Calculations on Mo substituting for one Si atom at a depth of 4.4 Å in Si-terminated C54 TiSi2(111) (indexed with a < b < c) with BEEF-vdW on rescaled rev-vdW-DF2 geometries (remark: the same calculation in rev-vdW-DF2 missed its lab check on pure metals; the clean surface is partly reconstructed) yield a substitution energy (Mo taken from solid Mo, Si returned to solid Si) of 1.63 eV.
With rev-vdW-DF2, we obtain for As in place of one Ru atom 4.6 Å below the Ru(10-10) surface (remark: this method missed its lab check on pure metals) a substitution energy (As taken from gaseous AsH3 minus 3/2 H2, Ru returned to solid Ru) of 0.09 eV.
With BEEF-vdW on rescaled rev-vdW-DF2 geometries, we obtain for a substitutional Sn impurity at a lattice site 2.2 Å beneath the (111) surface of Rh (remark: the same calculation in rev-vdW-DF2 missed its lab check on pure metals) a substitution energy (Sn taken from solid α-Sn, Rh returned to solid Rh) of -0.79 eV and a segregation energy (from the like site 4.3 Å deep, negative if this site is favored) of -0.25 eV.
Calculations on the Ge_Al defect 2.5 Å beneath the Al/Sc-terminated (111) surface of Al3Sc with rev-vdW-DF2 (remark: this method missed its lab check on pure metals) yield a substitution energy (Ge taken from solid Ge, Al returned to solid Al) of -0.16 eV and a segregation energy (from the like site 4.9 Å deep, negative if this site is favored) of -0.16 eV.